First-principles data

orthorhombic Ga1 N4 Sc1 Y2 (space group Pmmm) by PET-MAD-S 1.6 (machine-learned potential) → formation energy -1.44 eV atom⁻¹
rhombohedral C1 Ga1 Nb2 (space group R3m) by HSE06 → formation energy -0.68 eV atom⁻¹
tetragonal Al2 Mg6 Sr1 (space group P4/mmm) by HSE06 (remark: doubtful: it includes the strain energy of another functional's geometry) → formation energy -0.08 eV atom⁻¹
tetragonal Al4 Bi3 Sb1 (space group I4mm) by PBEsol → formation energy 0.08 eV atom⁻¹
Pt2NiSi3 (space group R3m) by PET-OMat-S (machine-learned potential) → formation energy -0.46 eV atom⁻¹
BaSnCu2P2 (space group P-3m1) by SevenNet-0 (machine-learned potential) → formation energy -0.40 eV atom⁻¹
tetragonal O5 Sr2 Ti2 (space group P4/mmm) by LAK → formation energy -3.22 eV atom⁻¹
Co2Ni3 (space group I4/mmm) by revTPSS → formation energy -0.01 eV atom⁻¹
Zr6CBi (space group R-3) by AM05 → formation energy -0.35 eV atom⁻¹
tetragonal Ag2 Pt5 Zr1 (space group I4/mmm) by OFR2 → formation energy -0.53 eV atom⁻¹
hexagonal Fe1 Ga5 Y3 (space group P6̄2m) by r²SCAN (remark: doubtful) → formation energy -0.60 eV atom⁻¹
TaCo4Ga3 (space group I4/mmm) by PET-OMat-S (machine-learned potential) → formation energy -0.31 eV atom⁻¹
rhombohedral As1 B6 (space group R3̄m) by r²SCAN → formation energy -0.21 eV atom⁻¹
triclinic Ga1 Se4 V1 (space group P1̄) by r²SCAN (remark: doubtful: this method may have relaxed the cell to another structure than the given one) → formation energy -0.53 eV atom⁻¹
MgAt2 (space group P-3m1) by r2SCAN+D3(BJ) → formation energy -1.23 eV atom⁻¹
tetragonal Hf1 O8 Ti2 Zr1 (space group P422) by PBEsol → formation energy -3.30 eV atom⁻¹